First-principles data

| compound | space group | case | theory | remark | result |
|---|---|---|---|---|---|
| complex of one oxygen vacancy and 2 hydrogen atoms near the a-Al2O3/a-InGa3Zn2O8 interface | - | 4.9 Å into the amorphous InGa3Zn2O8 from interface 1 | HSE06 | one site in one model; the glass itself may hold the carrier; the passivant doesn't stay bonded at the defect; includes a wider rearrangement of the stack; an unsure charge correction; this method missed its lab check | defect level (+3/+2) above E_V of a-InGa3Zn2O8 2.82 eV |
| SiO2 on (001) silicon (model 3) | - | regular Si-Si bond with added S (charge 0; 1.5 Å into the Si from the interface; nearest its centre are S at 0.8 Å, Si at 1.8 Å and Si at 1.8 Å) in a stack | PBEsol on HSE06 geometries | atoms' shifts narrowly missed their lab check; one small model of the interface | defect-induced Si 2p BE shift in the initial-state approximation (one atom, 4.0 Å from the defect center) 0.13 eV; defect-induced O 1s BE shift in the initial-state approximation (one atom, 4.4 Å from the defect center) 0.03 eV; defect-induced O 1s BE shift in the initial-state approximation (one atom, 5.2 Å from the defect center) -0.07 eV; defect-induced Si 2p BE shift in the initial-state approximation (one atom, 5.2 Å from the defect center) 0.08 eV |
| bare WC(0001), ending in W | - | reaction SiMe3(NMe2) → C5H14NSi* + H* (by C-H scission; SiMe3(NMe2) = (dimethylamino)trimethylsilane), 0.88 nm² cell | RPBE//r2SCAN+rVV10 | r2SCAN+rVV10 missed its lab check on barriers | TS energy relative to separated reactants 1.12 eV |
| B20 cobalt monosilicide | - | Sn_Si defect | RPBE | not checked against measurements | lowest eigenvalue of the elastic dipole tensor (positive for lattice expansion) 12.3 eV; second-largest principal component of the elastic dipole tensor (positive if the defect expands the lattice) 12.3 eV; largest eigenvalue of the defect force-dipole tensor (positive when the defect expands the lattice) 16.8 eV |
| the gas-phase dissociative ionization e⁻ + AsO2Cl → AsOCl + O⁺ + 2 e⁻ | - | - | r2SCAN-D4//ωB97X-D3(BJ) | not checked against measurements | minimum energy thermochemically required for the reaction at 0 K 16.64 eV |
| Ni2Al3 | #164 | aluminum-site chlorine, Al site, Wyckoff position 2d | r2SCAN + defect scattering theory | not checked against measurements | orientationally averaged specific residual resistivity (dilute limit) 27.8 μΩ cm per at.%; residual resistivity increase per at.% of defects along [100], dilute limit 22.7 μΩ cm per at.%; c-axis residual resistivity per atomic percent in the dilute limit 37.8 μΩ cm per at.% |
| TS3 structure on the Sc–O cleavage pathway of Sc(OH)F(H2O)-OSc(OH)2(H2O) (a molecular model of Sc2O3) reacting with HCl in water | - | 3 further explicit waters, etchant at 1 mol/L, its parts already together, a path on which the metal first binds the new group; at this point: Sc-O breaks | B3LYP-D4/C-PCM | - | Sc–O(leaving group) distance 3.203 Å; abs(ν_imag) 129 cm^-1 |
| gaseous triethoxoantimony (Sb(OEt)3) | - | O atom (bonded to C and Sb; one of 3 alike), isolated molecule | r2SCAN ΔSCF on r2SCAN+rVV10 geometries | its lab check passed, but lacked some of these elements | E_B(O 1s) (E_vac = 0, calibrated to one experimental line) 536.96 eV; O 1s binding energy shift relative to O bonded to 2 H in gas-phase H2O -2.94 eV; O 1s BE shift, initial-state part (reference: O bonded to 2 H in gas-phase H2O) -0.38 eV; core-hole screening part of the O 1s CLS relative to O coordinated to 2 H in an isolated H2O molecule -2.56 eV |
| CH3NH2* dissociation to CH2NH2* + H* over the Ru/Si-terminated CsCl-type RuSi(110) slab | - | - | r2SCAN+rVV10//rev-vdW-DF2 | the same calculation in rev-vdW-DF2 missed its lab check | activation energy (E_a) relative to the adsorbed reactant state 1.27 eV; TS energy vs. gas-phase reactant -0.01 eV |
| bixbyite yttrium(III) oxide | - | Zr_Y defect, on the 8a site with 6 O neighbours at a mean 2.28 Å | r²SCAN | - | Bader charge on Zr for defect charge state q = +1 2.66 e |
| Si2N2O | Cmc21 | vacancy of O next to a vacancy of O, charge -1, spin 1/2, about Cs symmetry, nucleus: Si with 1 O at 1.64 Å and 3 N at 1.72 to 1.73 Å, 3.07 Å from the atom with the most spin, mean of 2 alike | DD-PBE0 on HSE06 geometries | the isotropic part lacks core polarization | ²⁹Si isotropic hyperfine coupling constant -56.7 MHz; axial spin-dipolar term b of the ²⁹Si A-tensor (A∥ = a_iso + 2b) -2.33 MHz |
| O-atom transfer Ni(CO)3(g) + N2O(g) → NiO(CO)3(g) + N2(g) | - | - | ωB97X-D3(BJ) | - | ΔS_act at 298 K and 1 bar (triplet PES, separated reactants as reference) -118.9 J/(mol K); ZPE term in the triplet-channel enthalpy barrier referenced to infinitely separated reactants -5.7 kJ/mol |
| α-quartz SiO2 | P3221 | interstitial O next to interstitial O, charge -1, spin 1/2, about C1 symmetry, nucleus: Si with 5 O at 1.63 to 2.03 Å, 2.03 Å from the atom with the most spin | PBEsol on HSE06 geometries | - | spin density integrated over the atom's Voronoi cell -0.001 electrons |
| metallic rhodium | Fm-3m, #225 | substitutional In on the Rh site at the 1/2⟨110⟩ edge dislocation, Burgers vector 1/2⟨110⟩, line along ⟨112⟩, glide plane (111), one defect per 9.3 Å of line | GGA-PBEsol | the same calculation in r2SCAN missed its lab check in other metals | E_b to the dislocation, positive if attractive 0.72 eV |
| the reaction Ir(cod)Cp(g) + 26 H2O(g) → Ir(s) + 13 CO2(g) + 69/2 H2(g) | - | cod: 1,5-cyclooctadiene | optB88-vdW//rev-vdW-DF2 | this method missed its lab check, putting depositions too far uphill | electronic energy of reaction 10.01 eV; reaction free energy at 200 °C with each gas at 1 bar -6.74 eV; reaction free energy at 300 °C with each gas at 1 bar -8.95 eV; reaction free energy at 400 °C with each gas at 1 bar -11.27 eV |
| monoclinic hafnium dioxide | P2_1/c, #14 | V_Hf defect, in its lowest form at each charge | r²SCAN | a doubtful state; not checked against measurements | lowest principal elastic dipole moment at charge -4 and E_F = E_v (positive sign: defect expands the lattice) 4.9 eV; P_2 (principal elastic dipole components ordered P_1 ≤ P_2 ≤ P_3, positive = expansive), q = -4, E_F = E_VBM 8.1 eV; largest principal value of the elastic dipole tensor in charge state -4 with the Fermi level at the VBM (positive for lattice expansion) 23.0 eV |
| [AlF(H2O)5]2+ cation in aqueous media | - | octahedral, singlet | B3LYP-D4/C-PCM with no outer waters | - | highest vibrational wavenumber in the harmonic approximation 3807 cm^-1 |
| CF3COOH adsorbed on TiN(111) with a full monolayer of O at the next N lattice sites and 1/3 ML H bonded to the O | - | coverage 1.08 per nm², intact | r2SCAN+rVV10 | not checked against measurements; an idealized termination | electronic adsorption energy ΔE_ads, exothermic negative -1.08 eV |
| amorphous In-Ga-Zn oxide (In:Ga:Zn = 2:1:1) | - | O atom (bonded to 2 In and 1 Zn at 1.89 to 2.14 Å), defect-free, quenched sample 1 | r²SCAN | such values missed their lab check; a learned potential made the glass | ¹⁷O C_Q 4.45 MHz; quadrupole asymmetry parameter η 0.68 |
| gas-phase dissociative electron attachment e⁻ + WCpH2 → WCpH⁻ + H | - | - | B2GP-PLYP-D3(BJ)//ωB97X-D3(BJ) | not checked against measurements; a ground state's spin is unsure | minimum energy thermochemically required for the reaction at 0 K 1.94 eV |
| gas-phase dissociative ionization e⁻ + SiH2MeCl → SiH2Me⁺ + Cl + 2 e⁻ | - | - | PBE0-D3(BJ)//ωB97X-D3(BJ) | not checked against measurements | minimum energy thermochemically required for the reaction at 0 K 12.13 eV |
| Y–O bond cleavage in the yttrium silicate cluster model Y(OH)2(H2O)–OSi(OH)3 by HF with H3O⁺ in aqueous solution | - | 3 further explicit waters, etchant at 1 mol/L, its parts already together, a path on which the metal first binds the new group | LC-ωPBE-D3(BJ)/SMD//B3LYP-D4 | this method missed its lab check; the change with temperature is unreliable; the metal has fewer neighbors than in many solids, so may react far more easily than its film; the metal may hold too few waters; ωB97M-V's barriers on metals are below measured ones; forms with a further bridge, which can be much lower, were left out | log10 of the reaction rate per bond in 1/s from the Eyring equation at 80 °C with the preassociated etchant complex at 1 M 6.3 |
| the reaction NbBr5* + H* → NbBr4* + HBr* on Si-terminated NbSi2(10-12) | - | - | harmonic transition-state theory on optB88-vdW//rev-vdW-DF2 | the same calculation in rev-vdW-DF2 missed its lab check on barriers; a lower path, on which other bonds change too, may exist; probably too high; only an estimate, as no saddle converged; further bonds break past the saddle | log10(k_f/s⁻¹) at 200 °C, per site at unit coverages -1.1; log10(k_f/s⁻¹) at 300 °C, per site at unit coverages 1.7; log10(k_f/s⁻¹) at 400 °C, per site at unit coverages 3.7; log10 of the site-normalized backward rate constant in s⁻¹ at unit coverages, 300 °C 6.9 |
| gaseous Ni(CO)3(OH2) | - | name: aquatricarbonylnickel | ωB97M-V//ωB97X-D3(BJ) | not checked against measurements; the double hybrid and the other functionals disagree | vertical ionization energy 7.55 eV; AIE 6.77 eV |